With DFT (r2SCAN), we obtain for CsSnI3 in Cmmm a density of 4.38 g/cm³, an energy above competing phases of 22 meV/atom and a cohesive energy of 2.59 eV/atom.
With DFT (r2SCAN), we obtain for KC4N3 in No. 167 a density of 1.62 g/cm³, an energy above competing phases of 284 meV/atom and a cohesive energy of 5.62 eV/atom.
Calculations on LiCa2SiN3 in No. 15 with DFT (r2SCAN) yield a density of 2.99 g/cm³, an energy above competing phases of 27 meV/atom and a cohesive energy of 4.76 eV/atom.
With DFT (r2SCAN), we obtain for RbBiO2 in C2/c a density of 6.29 g/cm³.
Calculations on Ba3CTe in No. 127 with r²SCAN+rVV10 yield a density of 5.21 g/cm³, an energy above competing phases of 386 meV/atom, a cohesive energy of 3.88 eV/atom and a states at Fermi level of 0.64 per eV per atom.
With rev-vdW-DF2, we obtain for IBrCl in No. 14 a density of 3.97 g/cm³ and an energy above competing phases of 49 meV/atom.
With r²SCAN+rVV10, we obtain for LaPd2Si2 in I4/mmm a density of 7.48 g/cm³, a cohesive energy of 5.52 eV/atom and a states at Fermi level of 0.455 per eV per atom.
With DFT (r2SCAN), we obtain for Hf3Nb4Ag in No. 123 a density of 10.88 g/cm³, an energy above competing phases of 35 meV/atom, a cohesive energy of 5.96 eV/atom and a states at Fermi level of 1.06 per eV per atom.
Calculations on Th2Cu2Se in R-3m with DFT (r2SCAN) yield a density of 9.75 g/cm³, a cohesive energy of 5.24 eV/atom and a states at Fermi level of 0.809 per eV per atom.
Calculations on Cs4Zr3Se14 in No. 15 with r²SCAN+rVV10 yield a density of 4.63 g/cm³, an energy above competing phases of 14 meV/atom and a cohesive energy of 4.02 eV/atom.
Calculations on BeZnSn2Sb4 in I-42m with DFT (r2SCAN) yield a density of 5.55 g/cm³, an energy above competing phases of 5 meV/atom and a cohesive energy of 2.80 eV/atom.
With r²SCAN+rVV10, we obtain for NaCaI3 in No. 62 a density of 4.00 g/cm³, an energy above competing phases of 35 meV/atom and a cohesive energy of 3.20 eV/atom.
Calculations on Na5MgSnSb in No. 59 with r²SCAN+rVV10 yield a density of 2.81 g/cm³, an energy above competing phases of 11 meV/atom and a cohesive energy of 2.13 eV/atom.
Calculations on BaSrNiCu in No. 186 with DFT (r2SCAN) yield a density of 4.50 g/cm³ and a cohesive energy of 3.11 eV/atom.
With r²SCAN+rVV10, we obtain for Sn3Mo4Te8Cl6 in No. 149 a density of 5.39 g/cm³, an energy above competing phases of 68 meV/atom and a cohesive energy of 3.60 eV/atom.
With DFT (r2SCAN), we obtain for Sn2Te in No. 164 (spin-restricted) a density of 6.73 g/cm³, a cohesive energy of 2.92 eV/atom and a states at Fermi level of 0.517 per eV per atom.